First-principles data

Q: What does r²SCAN give for Zr2AlSi2 (Immm)?
A: The elastic modulus c11 is 238 GPa, the elastic modulus c12 is 110 GPa, the elastic modulus c13 is 89.1 GPa, the elastic modulus c22 is 195 GPa, the elastic modulus c23 is 80.3 GPa and the elastic modulus c33 is 278 GPa.

Task: estimate the r²SCAN result for SnNb4SiC2 (P-6m2).
Answer: per-atom electron population of the occupied Si(3p) states 2.7, band center ε_3p − E_F of occupied Si states -3.14 eV, per-atom electron population of the occupied C(2p) states 3.1 and band center ε_2p − E_F of occupied C states -4.64 eV

Q: What does r²SCAN give for the scandium chromium aluminum carbide Sc2CrAlC (P4/mmm)?
A: The real part of the dielectric function at 633 nm is 1.1 and the dielectric loss factor ε″ at 633 nm wavelength is 16.

Q: What does r²SCAN give for Y3Si5ON9 (Pbcm)?
A: The bulk modulus B_0 is 185 GPa.